Calculated properties

amorphous SiO2 film surface with an areal OH density of 4.1/nm², reaction O-[C4H12NSi]* + MoO2Cl2 → O-MoOCl2(O[C4H12NSi])* at a full inhibitor layer of bis(dimethylamino)dimethylsilane (bound by SiMe2(NMe2)2 + H* → SiC4H12N* + C2H7N; 2.1 per nm²), less one molecule per cell,, surface cell area 1.45 nm², p = 10 Pa | transition-state theory on HSE06-D3(BJ)//r2SCAN+rVV10 (remark: not checked against measurements; from a constrained structure, not a true saddle; one patch of a glass that a learned potential made; the reference layer relaxed to a lower form; the slab has a lower form; with estimated vibrations) | log10 of the surface reaction rate constant relative to the adsorbed state, k in s⁻¹, T = 400 °C: 0.2